With LAK on r2SCAN geometries, we obtain for germanium-doped InSb (F-43m) with a dopant concentration of 4.5×10²⁰ atoms/cm³ (3.12% of the antimony replaced) (periodic impurity array (q = 0), undoped r2SCAN+rVV10 latt. params., w/o SOC) (remark: the same calculation in HSE06 missed its lab check) a calculated change in E_g on adding as many holes to the undoped host in jellium of -0.002 eV, a blue shift of the absorption edge of the undoped host at the same hole concentration in jellium of 0.397 eV, an optical effective mass of the undoped host with the same number of holes in a jellium background of 0.381 mₑ and an unscreened ħω_p (undoped host, same hole concentration in jellium) of 1.28 eV.

Calculations on a surface O atom (bonded to H and Zn, and to Si of the adsorbate; donating an H bond to O; 0.6 Å above the adsorbate-free surface's top heavy atom) beside intact adsorbed SiF4 on hydroxylated wz-ZnO(0001) (5.6 μ-OH nm⁻²) (adsorbed at an areal density of 0.92/nm²) with r2SCAN ΔSCF on r2SCAN+rVV10 geometries (remark: its lab check passed, but had no case like this; the slab has an unscreened polarization field; the slab's own field lowers the top's lines by roughly 0.2 eV against the substrate's; a bond of the surface opens) yield an E_B(O 1s) (adsorbate-free surface E_vac = 0, calibrated to one experimental line) of 535.53 eV, an O 1s CLS relative to the substrate component of 2.25 eV and an initial-state term of ΔE_B(O 1s) relative to the substrate line of 0.67 eV.

With HSE06 (partly with r2SCAN force constants) + T-matrix and Boltzmann transport, we obtain for nitrogen in an interstitial position in beta-Ga₂O₃ (neutral defect, S = 1/2, concentration 1 × 10²⁰ cm⁻³, directionally averaged) (remark: the same calculation in r2SCAN missed its lab check; leaves out scattering by the defect's spin or reorientation; probably a little high, from the phonon mesh) a lattice thermal conductivity suppression (1 − κ_L/κ_L,0) at room temperature of 10 % and an extra thermal resistivity at room temperature of 7.1 m K/kW.

Calculations on the reaction GeH4(g) → GeH3* + H* (dissociative adsorption; GeH3 goes to the N atom and H to the In atom) at two bonded surface atoms (bare In and bare N) on bare InN(112̄0) (slab model with a 1.40 nm² lateral cell) with HSE06-D3(BJ)//r2SCAN+rVV10 (remark: r2SCAN+rVV10 missed its lab check on barriers) yield an E_a (relative to the adsorbed state) of 0.57 eV, an apparent activation energy (TS relative to the separated reactants) of -0.03 eV, a barrier for the reverse reaction of 1.68 eV and an overall energy barrier (largest rise from any state to a later one) of 0.57 eV.

Calculations on the reaction of Si(OH)₃-OH with OH⁻ in water that cleaves its Si-O bond (+1 explicit H2O, [etchant] = 1 M, associative route) with PBE0-D3(BJ)/SMD//B3LYP-D4 (remark: this method missed its lab check; with so few waters the separated reactants lie too high, so the etchant seems too reactive) yield a Gibbs free energy of association of the separated reactants into the reactant complex at 25 °C of -29.8 kJ/mol, a ΔG‡(TS1) vs. separated reactants (Si–O formation + H transfer, 25 °C) of 23.3 kJ/mol, a free energy ΔG of the reaction intermediate referenced to infinitely separated reactants (adduct, 25 °C) of -8.3 kJ/mol, a ΔG(TS2, Si–O cleavage + H transfer) vs. separated reactants at 25 °C of 23.1 kJ/mol and a ΔG of the product complex vs. separated reactants (25 °C) of -28.7 kJ/mol.

With HSE06 on r2SCAN geometries, we obtain for an O atom (bonded to 3 Ga at 1.83 to 1.96 Å) in amorphous Ga-Zn oxide (Ga:Zn = 2:1) (defect-free, quenched sample 7) (remark: such values missed their lab check; a learned potential made the glass) an oxygen-17 quadrupolar coupling C_Q of 4.07 MHz.

Calculations on the reaction Al(MeCp)(CH3)* → Al(MeCp)* + CH3* on Al-terminated D023-ZrAl3(110) with harmonic transition-state theory on optB88-vdW//rev-vdW-DF2 (remark: the same calculation in rev-vdW-DF2 missed its lab check on barriers) yield a log10(k_1/s⁻¹), forward step, T = 200 °C of 11.1, a log10(k_1/s⁻¹), forward step, T = 300 °C of 11.3, a log10(k_1/s⁻¹), forward step, T = 400 °C of 11.5 and a base-10 logarithm of the per-site reverse rate constant in s⁻¹ at 300 °C and unit coverages of 10.3.

With r2SCAN+rVV10, we obtain for the band of the Si-Cl stretch of Cl bonded to Si (one mode per cell) at the reacting site before the step Cl* + H* → HCl(g) (at neighbouring atoms of two dimers in one row (Si-Cl and Si-H)) on otherwise clean Si0.25Ge0.75(001)-2×1 (2.5 nm² cell) a mean internuclear distance r of the bonds taking part in the stretch of 2.092 angstrom and a longitudinal Cartesian force constant between the bonded atoms of 12.6 eV/Å².

Calculations on a bilayer of MoSiGeN4 (N-Ge-N-Mo-N-Si-N from the bottom) on MoSiGeN4 (N-Si-N-Mo-N-Ge-N from the bottom) in AbBcBbA BaAcAaB stacking (sites labeled bottom to top, uppercase for anions and lowercase for cations) with DFT (LDA) (remark: not checked against measurements) yield a vertical separation between the closest atomic planes of neighboring layers of 2.762 angstrom, a rigid-layer shear (C) mode frequency of 22.1 cm-1 and an interlayer breathing mode frequency in the rigid-layer approximation of 30.3 cm-1.

With ωB97M-V//ωB97X-D3(BJ), we obtain for the reactant complex of the gas-phase reaction Hf(CH3)2Cp2 + Si(OH)3(Si(OH)3) → Hf(Si(OH)3)(CH3)2Cp + Si(OH)3(cyclo[CHCHCHCHCH]) (singlet; second reactant: a molecular model of an oxygen vacancy, which is an Si-Si bond; surface modeled: silica) (remark: not checked against measurements) a H_rel (298 K, separated reactants as zero) of -29.4 kJ/mol.

Calculations on the reaction Ti(N(CH3)2)2Cl2* → Ti(N(CH3)2)2Cl* + Cl* on Al-terminated Al3Ti(110) precovered with 8.6 C per nm² (slab area 1.4 × 10⁻¹⁴ cm² per cell) with RPBE//rev-vdW-DF2 (remark: the surface itself rearranges; the layer rearranges into a higher form than its reference, and a lower one may exist; an adsorbed state may be short-lived; the layer rearranges into a lower form than its reference; the layer has a lower arrangement that the search missed; the barrier may be too high, as the path starts above the reactants' lowest state; counts from the reactant's rearranged layer; may include a further rebuilding of the surface; the barrier may be too low, as DFT didn't follow the whole path) yield a reverse activation energy relative to the separately adsorbed products of 1.20 eV.

With rev-vdW-DF2, we obtain for the band of the torsion of OH bonded to Si (mixed with the skeletal bend at C bonded to three C and Ru; one mode per cell) at the reacting site after the step O-H* + Ru(EtCp)(dmpd) → O-Ru(dmpd)* + EtCpH (dmpd = 2,4-dimethylpentadienyl) on Q³ α-cristobalite SiO₂(101) surface (4.9 SiOH nm⁻²) (computational cell 1.6 nm² in area) (remark: such values missed their lab check in r2SCAN+rVV10; the product may have lower forms; less sure, as it couples to atoms that were held) a harmonic vibrational frequency of 570 cm-1.

With r2SCAN molecular dynamics, we obtain for the recoil ejection of B from the surface of isolated h-BN monolayer (25° off-normal (outward) kick at a random open azimuth to the topmost B with 3 B-N bonds to the surface, 21.0 eV, one trajectory, 4.06 nm² cell, 0 K) an out-of-plane kinetic energy of the boron atom at 3.34 fs of 15.00 eV, an out-of-plane kinetic energy of the boron atom at 6.62 fs of 10.50 eV, an out-of-plane kinetic energy of the boron atom at 10.61 fs of 6.68 eV, an out-of-plane kinetic energy of the boron atom at 15.41 fs of 4.89 eV, an out-of-plane kinetic energy of the boron atom at 20.91 fs of 3.38 eV and an out-of-plane kinetic energy of the boron atom at 28.61 fs of 1.96 eV.

Calculations on an adsorbed Pb monomer on ML 1T-PtSe₂ with r2SCAN+rVV10 (remark: this method missed its lab check on metal adatoms; may depend on the cell and k-mesh) yield an adsorption energy referenced to the isolated gas-phase atom (negative if bound) of -1.559 eV.

Calculations on a C atom (bonded to 3 H and Al; one of 2 alike) of intact adsorbed AlMe3 on bare, unpassivated (101) surface of the anatase polymorph of TiO₂ (adsorbed at an areal density of 0.86/nm²) with PBEsol ΔSCF on r2SCAN+rVV10 geometries (remark: not checked against measurements) yield a C 1s core-level shift with respect to C bound to 3 H and Al in gaseous TMA of -1.44 eV.

Calculations on a substitutional ruthenium impurity at the gallium site in ordered Ga₀.₈₇₅Al₀.₁₂₅As in F4̄3m (chemically ordered alloy, 4a site, 4 As neighbors, mean bond length 2.46 Å, elemental reservoirs) with rev-vdW-DF2 with HSE06 band edges (remark: not checked against measurements) yield a formation energy with the Fermi level at midgap of 2.21 eV and a defect charge state q (E_F at midgap) of 1 e.

Calculations on β-Ga2O3 (C2/m) with Se on 5.56% of the O sites (3.2×10²¹ cm⁻³) (periodic array of neutral dopants, site beside 3 Ga (1 of them tetrahedral), at the undoped r2SCAN lattice, no spin-orbit coupling) with DFT (r2SCAN) (remark: not checked against measurements) yield a host-band free-carrier count per dopant of 0.00.

Calculations on the complex formed by a substitutional silicon impurity at the aluminum site and an aluminum vacancy in theta-Al₂O₃ (C_2h-symmetric defect with net charge -2) with DFT (r2SCAN) yield an average distance between the defect Si atom and 2 neighboring O atoms of 1.743 angstrom and a total magnetic moment (spin contribution) of 0 Bohr magnetons.

Calculations on an O atom (neighbours Ga at 1.87 Å (which has 4 O), Zn at 1.99 Å (4 O), Zn at 2.14 Å (4 O), Ga at 2.14 Å (5 O)) in amorphous In-Ga-Zn-O (In:Ga:Zn = 3:1:2) (pristine, quenched model 5, 1 eV broadening, energies calibrated against the measured ZnO peak) with r2SCAN with half a core hole (remark: not checked against measurements; a learned potential made the glass) yield a X-ray absorption cross-section σ at O K-edge peak 1 of 4 of 1.41 Mb, an oxygen K-edge photoabsorption cross section at peak 2 of 4 of 1.53 Mb, a peak absorption cross section σ_peak at the oxygen K edge (3rd peak out of 4) of 0.44 Mb and an O K-edge absorption cross section at the 4th of 4 peaks of 0.45 Mb.

With DFT (r2SCAN), we obtain for a Ga atom (bonded to 4 O; 1.63 Å from the defect) at an O vacancy (charge +2; the missing O was bonded to 2 Ga and 1 Zn; nearest metals Ga at 1.6 Å, Ga at 2.0 Å, Zn at 2.0 Å, Zn at 3.0 Å and Zn at 3.4 Å) in amorphous gallium-zinc oxide (1:1 Ga:Zn) (remark: such values missed their lab check; a learned potential made the glass; includes a lasting rearrangement of the glass) a NQCC C_Q for Ga-71 of 15.8 MHz and a η (EFG) of 0.28.

Calculations on CO* → C* + O* on CO-precovered Mo(321) (9.0 CO/nm²) (slab area 1.11 × 10⁻¹⁴ cm² per cell) with harmonic transition-state theory on optB88-vdW//rev-vdW-DF2 (remark: the same calculation in rev-vdW-DF2 missed its lab check on clean surfaces' barriers; the layer has a lower arrangement that the search missed; the surface itself rearranges; counts from the reactant's rearranged layer; the search may have missed a lower arrangement of the layer; any barrier to entering the layer is left out; no saddle was found on the path) yield a log10(reaction probability per collision from the gas) at 300 °C, site blocking by the layer ignored of 0.0.

With LAK on r2SCAN geometries, we obtain for an O atom (bonded to 1 In, 1 Ga and 2 Zn; 3.50 Å from the defect) at an O vacancy holding one H (charge +1; as H on metal; the missing O was bonded to 2 In, 1 Ga and 1 Zn; nearest metals In at 2.0 Å, Zn at 2.1 Å, In at 2.4 Å, Ga at 3.0 Å and Ga at 3.3 Å) in amorphous In-Ga-Zn-O (In:Ga:Zn = 1:3:2) (remark: such values missed their lab check; a learned potential made the glass) an oxygen-17 quadrupolar coupling C_Q of -2.58 MHz.

With DFT (r2SCAN), we obtain for an O atom (bonded to 2 In and 2 Ga; 3.91 Å from the defect) at an O vacancy (charge +2; the missing O was bonded to 4 In; nearest metals In at 2.3 Å, In at 2.3 Å, In at 2.5 Å, In at 2.7 Å and Ga at 3.8 Å) in amorphous indium-gallium oxide (2:1 In:Ga) (remark: not checked against measurements; a learned potential made the glass; without the cell's charged background, about 0.2 eV higher per unit of positive charge; with the core hole its sign may differ) an initial-state ΔBE(O 1s) vs. the O mean in the defect-free film of 0.12 eV and an O 1s BE shift (initial state only, same atom, defective minus pristine) of 0.18 eV.

Calculations on the reaction SiH₃N(CH₃)₂* → N(CH₃)₂* + SiH₃* on Si-terminated tetragonal MoSi₂(112) precovered with 1.8 C₆H₆ per nm² (slab area 1.65 × 10⁻¹⁴ cm² per cell) with RPBE//rev-vdW-DF2 (remark: an adsorbed state may be short-lived; the barrier may be too high, as the path starts above the reactants' lowest state; the surface itself rearranges; the reactant is unbound in this method, so this means little) yield an activation barrier relative to the adsorbed reactant of 1.17 eV.